Simulation summary

BaSr2Ca2O5 (C2/m) was studied in SCAN+rVV10 (remark: doubtful: it includes the strain energy of another functional's geometry), where its E$_{mix}$ (ref. BaSr$_{4}$O$_{5}$ and BaCa$_{4}$O$_{5}$, both C2/m) equals 14.96 meV per atom.